{"formula": "RhReSb2Te2", "sg": "P21", "xc": "r2SCAN", "density ρ [g/cc]": 9.47, "energy relative to the most stable decomposition products [meV per atom]": 129, "energy of cohesion [eV/atom]": 4.00}
{"formula": "Cs2TlIrCl6", "sg": "#225", "case": "element: Cs", "xc": "r2SCAN, harmonic", "lowest Γ-point optical phonon frequency (r2SCAN, negative if imaginary) [cm^-1]": 32, "highest Γ-point phonon frequency without LO-TO splitting (r2SCAN) [cm^-1]": 327, "lowest cell-doubling phonon frequency (r2SCAN, negative if imaginary) [cm^-1]": 26, "largest imaginary phonon frequency (r2SCAN, given as negative, 0 if none) [cm^-1]": 0, "highest frequency in the r²SCAN phonon dispersion [cm^-1]": 327, "average phonon frequency (r2SCAN) [cm^-1]": 126}
{"formula": "NdYSbTe3", "sg": "#25", "case": "wavelength: 633, thickness: 10", "xc": "r2SCAN+rVV10, from the optical spectrum", "plasma frequency ω_p of the free electrons [eV]": 4.81}
{"formula": "LuPtZn", "sg": "#62", "xc": "r2SCAN+rVV10", "average volume per atom [Å^3/atom]": 18.2}